Calculated properties

Ba7HgTe7 (P4/nmm, tetragonal) was studied in r²SCAN, where its volume per atom equals 42.9 Å³ per atom. Cu18Au6TlTe (Pmmm, orthorhombic) was studied in r²SCAN, where its calculated energy gap equals 0.00 eV. Within HSE06 with spin-orbit coupling, Cu2BeSiTe4 (I-4) is found to have a calculated energy gap of 1.16 eV. In experiments on SiC (cubic, beta, F-43m), the formation enthalpy is -65.3 kJ/mol (298.15 K). Within r²SCAN, carborundum (Pmn2_1, orthorhombic) is found to have an E_f of -0.26 eV/atom. Within r²SCAN+U, BaCu2O4 (P4/mbm, tetragonal) is found to have a calculated energy gap of 1.26 eV. Within derived from HSE06, and from the study of self-trapping (r²SCAN+rVV10, with the carrier's self-interaction removed), with any spin-orbit correction, Na3ScCl6 (P21/c) is found to have a calculated bandgap with any SOC correction, minus the depth of the hole polaron level of 2.78 eV. Within r²SCAN, HfZrS3 (C2/m, monoclinic) is found to have a magnetization M of 0.00 μB/atom. Within r²SCAN+rVV10, wurtzite beryllium selenide is found to have a volume per atom of 17.1 Å³ per atom. Within an optimally tuned hybrid (PBE-based), Li2MgHfO4 (P-4m2, tetragonal) is found to have a tuned short-range exact-exchange admixture of 31.0 % and a quadratic spread of the Wannier function used to tune the functional of 0.99 Å². Within r²SCAN, Cu3B5O9 (P212121) is found to have a shear modulus of 73 GPa and a Young modulus of 159 GPa. Ba2GeN2 (P4_2/mbc, tetragonal) was studied in r²SCAN, where its density equals 5.63 g cm⁻³, its energy above the convex hull of competing phases equals 33 meV/atom and its cohesive energy (E_coh) equals 4.21 eV/atom. The (111) surface of Mo2C (Pbcn) was studied in RPBE, where its ΔE_H (RPBE) equals -0.81 eV.